2H-molybdenum disulfide (space group #194), Ti_{Mo}-V_{S} pair, 2H polytype, at the measured lattice, charge 0 / r²SCAN (remark: the ground state's spin is unsure) / Bader charge of S (one atom 2.3 Å from the defect's centre) -0.80 e / Bader charge of S (mean over 2 atoms 2.5 Å from the defect's centre) -0.74 e / Bader charge of Mo (mean over 2 atoms 2.6 Å from the defect's centre) 1.10 e / Bader charge of S (mean over 3 atoms 3.4 Å from the defect's centre, the lower in value of 2 sorts there) -0.69 e / Bader charge of S (one atom 3.4 Å from the defect's centre, the higher in value of 2 sorts there) -0.65 e / Bader charge of Mo (mean over 2 atoms 3.4 Å from the defect's centre) 1.24 e
m-hafnium oxide, F_{O}-S_{O} pair, charge -1, on the O site with 3 Hf at 2.04 to 2.14 Å, atom: S with 4 Hf at 2.36 to 2.68 Å, 5 O at 2.56 to 2.99 Å and 1 F at 2.65 Å, part of the defect / r²SCAN / Bader charge of S (ground state) -1.24 e
zinc-blende ZnS(110), with one H2S for each top Zn, a third of them split into SH and H, surface S atom (bonded to 2 H; accepting an H bond from S, donating an H bond to S; 2.2 Å above the adsorbate-free surface's top heavy atom) beside reacted HBr (split into Br (on Zn) and H (on S)), coverage 0.82 per nm² / r²SCAN on r²SCAN+rVV10 geometries (remark: the surface is metastable, as it has a lower form; other products may be lower) / Bader charge of S (ground state) -0.05 e / Bader charge of S (with the core hole, counting its charge) -0.05 e
cubic gallium phosphide, Cd_{Ga}-S_{P} pair, charge 0, atom: S with 3 Ga at 2.39 Å and 1 Cd at 2.61 Å, part of the defect / r²SCAN / Bader charge of S (ground state) -0.88 e
beta-Ga2O3 (space group C2/m), Be on Ga's site next to S on O's site, charge -1, on the Ga site with 4 O at 1.84 to 1.87 Å and the O site with 3 Ga at 1.84 to 1.94 Å, atom: S with 1 Be at 2.13 Å and 2 Ga at 2.25 to 2.26 Å, part of the defect / r²SCAN / Bader charge of S (ground state) -1.11 e
copper (space group #225), decohesion at a (111) layer of sulfur atoms substituting for copper, 18.09 S per nm² or 1 per primitive cell of the plane, neutral cell, cut between atomic planes 2.06 Å apart, with S in the crystal before cleaving / r²SCAN / Bader charge of S -0.24 e / shortest S-Cu distance 2.417 Å